crystal & system & method & remark & infrared band strength per cell, summed over the two in-plane axes [km/mol] \\
\hline
α-quartz SiO2(10-10) with 7.6 vicinal silanols per nm² & band of the Si-O stretch of OH bonded to Si (mixed with the motion of the slab's own bonds; the highest in wavenumber of 3 such; one mode per cell) at the reacting site after the step O-H* + HfCl4 → O-HfCl3* + HCl, computational cell 1.3 nm² in area & DFT-PBEsol & not checked against measurements; the product may have lower forms; rough, from few k-points & 370 \\